Computed values

Hf2CuGe2PS (space group P4/nmm) by DFT-PBEsol -> shear modulus 90 GPa, Young's modulus 223 GPa
orthorhombic CsAlO(TeO₃) (space group Cmc2₁) by an optimally tuned hybrid (PBE-based) -> tuned share of exact exchange at short range 34.6 %, spread of the Wannier function that it's tuned on 1.00 Å²
tetragonal actinium magnesium oxide Ac₂MgO₄ (space group I4/mmm) by hybrid DFT (HSE06) -> energy of formation -3.09 eV/atom
Cs3K2In(CN2)3 (space group P1) by r2SCAN+rVV10 -> density 3.52 g/cm³, cohesive energy 4.42 eV/atom
Sc2GeN2 (space group P4/nmm) by DFT (r2SCAN) -> net moment 0.00 μB/atom
tetragonal magnesium zinc selenide Mg₄ZnSe₅ (space group I4̄) by r2SCAN+rVV10 -> net moment 0.00 μB/atom
orthorhombic BaSrLaAlO₅ (space group Pbcm) by PBEsol, at the ground state's structure -> estimated depth of Ce³⁺'s 5d level below the conduction band 0.57 eV
tetragonal silver zinc gallium telluride AgZn₂GaTe₄ (space group I4̄2m) by G0W0 with spin-orbit coupling -> calculated band gap 1.63 eV